Calculated properties

| Compound | System | Method | Remark | Isotropic HFCC for ¹³C [MHz] | Anisotropic ¹³C HFC A_aniso (A∥ = A_iso + 2A_aniso) [MHz] |
|---|---|---|---|---|---|
| 4H-SiC | Ga-Sc pair (GaSi–ScSi), 4H polytype, charge -1, spin 1/2, on the hexagonal site of Si and the quasi-cubic site of Si, about Cs symmetry, nucleus: C with 2 Si at 1.82 to 1.83 Å, 1 Ga at 2.00 Å and 1 Sc at 2.12 Å, with the most spin | r2SCAN on HSE06 geometries | in a test radical the isotropic part was over 25% off the all-electron value | 89.6 | 52.0 |